Calculations on the (010) face of VTiO₄ [P2₁/m] (film 3.7 angstroms in thickness) with HSE06 yield a largest on-site spin moment of 0.785 μ_B. Calculations on D019 Ir₃W [P6₃/mmc] with r2SCAN yield a density of states within about 0.4 eV of the Fermi energy of 0.550 states/eV per atom. Calculations on a mercury-for-aluminum substitution in AlNb₄C₂P [P6̄m2] (1 out of 4) with r2SCAN yield a unit cell dimension a of 3.226 angstrom, a lattice constant c of 12.72 angstrom, a ⟨dNN⟩ (dopant site, 12-fold coordination) of 3.085 angstrom and a ΔV_atom/V_atom of 1.110 %. With HSE06, we obtain for the (112̄0) face of Ir₃Si₂ [P3̄m1] (film 6.0 angstroms in thickness) a theoretical E_gap of 0.00 eV. With PBEsol, we obtain for the (110) surface of ZrPbO4 [I41md] (9.8 Å film) a conduction band minimum below the vacuum level of 6.45 eV. Calculations on an oxygen-for-sulfur substitution in 2H-tantalum disulphide (1 out of 16) with LDA (remark: doubtful: the cells may differ in a second way, such as a distortion that only some of them made, so their differences needn't come from the stated change) yield a density of states within about 0.4 eV of the Fermi energy of 0.620 states/eV per atom. With r2SCAN, we obtain for a cobalt-for-vanadium substitution (site 1 of 3) in V₃TiO₆ [R3m] (1 out of 9) a spin polarization around the Fermi energy of -1.90 %, a cell spin magnetic moment of 7.024 μ_B and a largest on-site spin moment of 2.102 μ_B. With OFR2, we obtain for a tantalum-for-niobium substitution in RhIr₂Nb [P4/mmm] (doped with 12.5% tantalum) a density of states within about 0.4 eV of the Fermi energy of 0.467 states/eV per atom. Calculations on a neutral Pt vacancy (11-fold site) in Pt4Sn [C2/c] (30-atom cell) with LDA yield a density of states within about 0.4 eV of the Fermi energy of 0.625 states/eV per atom. With r2SCAN, we obtain for a silver-for-indium substitution (11-fold site) in In₅PtCa [P4/mmm] (1 out of 20) a unit cell dimension a of 4.693 angstrom, a lattice constant c of 7.482 angstrom, a ⟨dNN⟩ (dopant site, 11-fold coordination) of 3.112 angstrom and a ΔV_atom/V_atom of -0.882 %. With HSE06, we obtain for a gadolinium-for-titanium substitution in ramsdellite titanium(IV) oxide (1 out of 8) (remark: doubtful: it includes the strain energy of another functional's geometry) a substitutional energy of 3.54 eV. With HSE06, we obtain for a neutral missing silver atom (16-fold site) in Ag₅Ca [F4̄3m] (24-atom host supercell, Ca-rich regime) (remark: doubtful: it includes the strain energy of another functional's geometry) a formation energy E_f of 0.66 eV. Calculations on the (001) face of Zn₆Ni₅Mn [Immm] (film 16.9 angstroms in thickness) with HSE06 yield a density of states within about 0.2 eV of the Fermi energy of 0.253 states/eV per atom, a spin polarization around the Fermi energy of -12.98 % and a largest on-site spin moment of 4.065 μ_B. With MACE-MPA-0 (machine-learned potential), we obtain for La8Sb4AsS3 [C2/m] a vt (polycrystal) of 2.377 km s⁻¹ and a Debye temperature from elastic wave velocities of 251.1 K. With r2SCAN, we obtain for In₇P₆As [Cm] an E_f of -0.38 eV per atom. Calculations on the (110) face of InNaFr₂F₆ [Fm3̄m] (film 12.7 angstroms in thickness) with PBEsol yield a theoretical direct gap Eg,dir of 4.795 eV. With r2SCAN, we obtain for a neutral missing tantalum atom in Ta₂CSi [P6₃/mmc] (32-atom simulation cell) an average outward relaxation of the first-neighbor shell around the defect of 0.032 angstrom and a maximum atomic displacement in the host lattice of 0.157 angstrom. With r2SCAN, we obtain for Mo₄W₄Nb₃Ta₃ [Cmmm] an average distance from Nb to its 8 nearest neighbors of 2.805 angstrom. With HSE06, we obtain for the (100) face of Ti₂CoSi₂ [P4/mbm] (film 8.8 angstroms in thickness) a density of states within about 0.2 eV of the Fermi energy of 0.375 states/eV per atom. Calculations on Ti substituting for Nb in TaNbC2 [P4/nmm] (1 in 8) with HSE12 yield a density of states within about 0.4 eV of the Fermi energy of 0.260 states/eV per atom. With vdW-DF3-opt2, we obtain for Ti₃Hf₃Ge₂Si [P6̄2m] (remark: doubtful: it includes the strain energy of another functional's geometry) an E_f of -0.75 eV per atom. With BEEF-vdW, we obtain for the (001) face of Ga₂PtCa [Cmcm] (film 13.8 angstroms in thickness) (remark: doubtful: it includes the strain energy of another functional's geometry) a surface energy of 0.96 J/m². Calculations on W₃Nb₅ [Cmmm] with MACE-MPA-0 (machine-learned potential) yield a polycrystalline shear modulus in the Voigt-Reuss-Hill approximation of 65.86 GPa, a Hill-averaged Young's modulus of 181.2 GPa, a frequency of the highest optical mode at Γ in the computed cell of 248.3 1/cm, a Poisson's ratio νH in the Hill approximation of 0.376, a polycrystalline P-wave velocity of 5.210 km s⁻¹ and a vt (polycrystal) of 2.325 km s⁻¹. Calculations on an aluminum-for-copper substitution in copper monoxide [I4/m] (1 out of 16) with PBEsol yield a substitutional energy of -4.89 eV. With SG4, we obtain for the (001) face of B-ditantalum pentoxide [C2/c] (film 13.4 angstroms in thickness) (remark: doubtful: it includes the strain energy of another functional's geometry) a surface energy of 1.61 J/m². Calculations on the (101̄0) face of silver aluminium oxide [P6₃/mmc] (film 5.0 angstroms in thickness) with AM05 yield an ionization potential of 5.16 eV. With HSE06, we obtain for Sb substituting for Zn (next to 4 Te) in Zn5STe4 [Cm] (1 in 25) (remark: doubtful: it includes the strain energy of another functional's geometry) a substitutional energy of 3.09 eV. With PBEsol, we obtain for an isolated sheet of WUO₄F₄ a conduction band minimum below the vacuum level of 7.91 eV. With MS1, we obtain for a neutral missing barium atom (site 2 of 2) in Ti₂NbBa₃O₉ [P3̄m1] (30 atoms per supercell, pure elements as reference) (remark: doubtful: it includes the strain energy of another functional's geometry) a formation energy E_f of 3.89 eV. With r²SCAN+D3(BJ), we obtain for Ti2PdCu2 [P4/nmm] a density of states within about 0.4 eV of the Fermi energy of 0.507 states/eV per atom. Calculations on Ga₂TeSe [Pnma] with PET-OMat-S+D3(BJ) (machine-learned potential) yield an E_f of -0.42 eV per atom. Calculations on BiAg₂Mg₂Sb [Imma] with r2SCAN yield a mean atomic volume of 22.9 Å3/atom.